Calculated properties

According to B3LYP-D4/C-PCM with no outer waters, [Ga(C2H3O2)2(H2O)4]+ in water (octahedral, singlet, ligand bound by 2 carboxyl O; ligand, in any protonation state: acetate) has a Ga–O(carboxyl) bond length of 1.941 Å, a minimum Ga–O(H2O) bond distance of 2.011 Å and a maximum Ga–O distance to coordinated water of 2.056 Å.